Calculated properties

Formula; System; Theory; Remark; Minimum Ru-Sc distance from the solute [Å]; Minimum Ru-Al distance from the solute [Å]; Bader charge of solute Ru [e]; Volume of the Voronoi polyhedron around the Ru solute [Å^3]
Ru substituting for Al at the coincidence interface of Al3Sc(111) with N-terminated WC-type TaN(0001); most stable site, one solute atom per 0.87 nm², matched at 1:4 surface cells, rotated by 0°, TaN strained by -1.6% and -1.6%; r2SCAN meta-GGA; an idealized interface, with no sites tried inside the TaN; 2.73; 2.74; -2.51; 15.8